{"formula": "clean Ru(0001) surface", "case": "surface Ru atom (bonded to 9 Ru, and to N of the adsorbate; 0.1 Å above the adsorbate-free surface's top heavy atom; one of 2 alike) beside intact adsorbed N2O, θ = 0.99 nm⁻²", "xc": "r²SCAN on r²SCAN+rVV10 geometries", "remark": "at best metastable, as a reacted form is lower", "Bader charge of Ru (ground state) [e]": 0.15, "Bader charge of Ru (with the core hole, counting its charge) [e]": -0.13}